First-principles data

Compound & Symmetry & Case & Functional & Result \\
\hline
YSc$_6$AlN$_8$ & C2/m & +0.8% uniaxial strain parallel to [001] & DFT (PBE) & longest center-to-vertex distance in the Sc coordination polyhedron 2.334 angstrom; ⟨ε$_⊥$⟩ -0.205 % \\
LaScAl$_2$O$_6$ & Imm2 & (010)-plane biaxial strain: +1.5% & DFT (PBEsol) & longest center-to-vertex distance in the Sc coordination polyhedron 2.181 angstrom; perpendicular strain ε$_⊥$ along the (010) normal -1.152 % \\
YSc$_6$InN$_8$ & Pmm2 & - & DFT (PBE) & longest center-to-vertex distance in the Sc coordination polyhedron 2.345 angstrom \\
ordered Sc$_{0.5}$In$_{0.5}$N & C2/m & +1.6% uniaxial strain parallel to [001] & DFT (PBE) & longest center-to-vertex distance in the Sc coordination polyhedron 2.353 angstrom; ⟨ε$_⊥$⟩ -0.367 % \\
MgScGe$_2$ & Amm2 & (001)-plane biaxial strain: +1.6% & DFT (PBEsol) & longest center-to-vertex distance in the Sc coordination polyhedron 3.002 angstrom; perpendicular strain ε$_⊥$ along the (001) normal -0.701 % \\